First-principles data

compound	space group	system	method	γ_surf [J/m²]
Cu3VTe3Se	R3m, No. 160	(11-20) facet, terminated by half a layer of Cu2Te2 over CuVTeSe	r2SCAN meta-GGA	0.56
Hf2In	I4/mmm, No. 139	(101) facet, terminated by Hf over In	r2SCAN meta-GGA	1.78
LiNb13O33	C2/m, No. 12	(001) facet, terminated by half a layer of LiO2 over Nb	r2SCAN meta-GGA	0.93
FeAl3Si2	Pbcn, No. 60	(001) facet, terminated by half a layer of Al over Al and Si	r2SCAN meta-GGA	1.45
Zr3GeN	Cmcm, No. 63	(130) facet, terminated by Ge over Zr	r2SCAN meta-GGA	1.62
Heusler Co2HfAl	-	(111) facet, terminated by half a layer of Hf over Co	r2SCAN meta-GGA	2.87
Ba2Cd(BO3)2	C2/m, No. 12	(11-2) facet, terminated by O over O and Ba	r2SCAN meta-GGA	0.60
caesium cobaltinitrite	Fm-3, No. 202	(111) facet, terminated by half a layer of Cs over 3 O	r2SCAN+U	0.21
SrPtAs	P63/mmc	(10-12) surface, ending in PtAs over 2 Sr	r2SCAN meta-GGA	0.77
Ca5Al2Bi6	Pbam, No. 55	(010) facet, terminated by half a layer of CaBi2 over Ca	r2SCAN+rVV10	0.75
Ba2SrO3	P-3m1, No. 164	(10-10) facet, terminated by BaO over SrO	r2SCAN meta-GGA	1.05
Ce3Ga	Pm-3m, No. 221	(111) facet, terminated by Ce3Ga over Ce3Ga	r2SCAN meta-GGA	1.01